r²SCAN+U+rVV10 run on MnFe6In4AlO18 [Amm2] finished: shear modulus = 79 GPa, Young's modulus = 208 GPa
r2SCAN meta-GGA run on Nb8Fe7IrSb8 [Imm2] finished: shear modulus = 67 GPa, Young's modulus = 175 GPa
r²SCAN+U run on BaTi2O4 [P4/mmm] finished: energy of formation = -3.16 eV per atom
r2SCAN meta-GGA run on In7V4Se14 [P3] finished: volume = 28.4 Å³ per atom
r2SCAN meta-GGA run on Cu2Ru2O5 [P-1] finished: energy of formation = -0.83 eV per atom
r2SCAN meta-GGA run on LuNi3H [Pm-3m], (221) surface, spin polarisation off finished: surface energy = 1.32 J/m²
r2SCAN meta-GGA run on Zr2SiO6 [P2/c] finished: density = 4.71 g/cm³, cohesive energy = 7.17 eV/atom
r²SCAN+rVV10 run on WSe3 (tungsten triselenide) [P3] finished: density = 7.70 g/cm³, energy above competing phases = 50 meV/atom, cohesive energy = 4.54 eV/atom
r²SCAN+rVV10 run on Bi2MnSnS6 [P-1] finished: computed least direct gap = 0.85 eV
r2SCAN meta-GGA run on Ti6MnGe [Pmmn] finished: density = 5.47 g/cm³, energy above competing phases = 104 meV/atom, cohesive energy = 4.58 eV/atom, states at Fermi level = 0.46 per eV per atom
r2SCAN meta-GGA run on Mg2MnAl3 [Ama2] finished: net moment = 0.00 μB per atom
r2SCAN meta-GGA run on MgFe3Ni4Sb4 [P-43m] finished: volume = 16.9 Å³ per atom
r²SCAN+rVV10 run on YbYI5 [Cmcm] (remark: the magnetic order is undecided) finished: largest atomic moment = 0.11 μB, magnetisation = 0.00 T, size of the spin polarisation at Fermi level = 73 %
r²SCAN+rVV10 run on Bi2RuO7 [P1] finished: computed band gap = 0.00 eV
r²SCAN+rVV10 run on In2SbTe5 [P-3m1] finished: density = 6.08 g/cm³, energy above competing phases = 28 meV/atom, cohesive energy = 2.85 eV/atom, states at Fermi level = 0.02 per eV per atom
r²SCAN+U run on LaMnF6 [P-1] (remark: the magnetic order is undecided) finished: largest atomic moment = 3.32 μB, magnetisation = 0.42 T, lead of parallel spins over the best other order = 0.0 meV per magnetic atom